In the lab, In0.20Ga0.80N (alloy, P63mc) shows a band gap of 2.4 eV (film, 298 K, n-type, corrected for Fermi energy using interpolated electron mass, resonant Raman scattering).
Task: estimate the GGA-PBEsol result for orthorhombic InGa4N5 (Imm2).
Answer: calculated minimum direct band gap 0.972 eV

Task: estimate the HSE result for rhombohedral zinc carbodiimide (R-3m) ((11-20) plane strained biaxially by -1.6%).
Answer: calculated minimum direct band gap 4.741 eV

Q: What does DD-r2SCANH give for rhombohedral Zn2STe (R3m) (strained +5.4% in shear between [0001] and [1-100])?
A: The calculated minimum direct band gap is 1.543 eV.

Task: estimate the HSE result for orthorhombic Mg2CdO3 (Immm).
Answer: calculated minimum direct band gap 3.970 eV

Task: estimate the r2SCAN0 result for orthorhombic HfSnO4 (Pmmm).
Answer: calculated minimum direct band gap 5.003 eV

Q: What does HSE give for AlGa3P2Sb2 (C2)?
A: The calculated minimum direct band gap is 1.758 eV.

Q: What does r2SCAN+rVV10 give for hexagonal In2GaAlO6 (P-6m2) ((0001) plane strained biaxially by +0.8%)?
A: The calculated minimum direct band gap is 2.679 eV.

Task: estimate the r2SCANh result for NaGeN (P63mc).
Answer: calculated minimum direct band gap 3.075 eV

Task: estimate the B3PW91 result for tetragonal MgHg4STe4 (I-4m2) ((001) plane strained biaxially by +0.75%).
Answer: calculated minimum direct band gap 0.631 eV

Q: What does r²SCAN give for CaZrN2 (R-3m) (at 3 GPa)?
A: The calculated minimum direct band gap is 1.441 eV.

Task: estimate the r²SCAN result for CuHg2BS4 (I-4) (-0.75% uniaxial strain along [100]).
Answer: calculated minimum direct band gap 0.433 eV

When CuGaSe2 (I-42d) is measured, the band gap is 1.7 eV (chalcopyrite, direct).
Q: What does HSE give for chalcopyrite CGSe (I-42d)?
A: The calculated minimum direct band gap is 1.378 eV.

Task: estimate the evGW0@r2SCAN result for cubic HfAuIn (F-43m).
Answer: calculated minimum direct band gap 1.324 eV

Q: What does mBJ give for Ba2HfSe4 (I4/mmm) (+0.5% biaxial strain in the (001) plane)?
A: The calculated minimum direct band gap is 1.270 eV.

Task: estimate the EV93 result for cubic Mg3HgS4 (P-43m) ((110) plane strained biaxially by +3%).
Answer: calculated minimum direct band gap 2.221 eV

Q: What does HSE give for Na2TlInF6 (R3) (+4.5% shear strain between [0001] and [11-20])?
A: The calculated minimum direct band gap is 5.526 eV.